First-principles data

LDA run on In2B2PAs3 (space group R3m, #160) finished: DOS near E_F (about ±0.2 eV) = 0.190 states/eV per atom
r²SCAN run on LaPd5 (space group P6/mmm) finished: DOS near E_F (about ±0.2 eV) = 0.831 states/eV per atom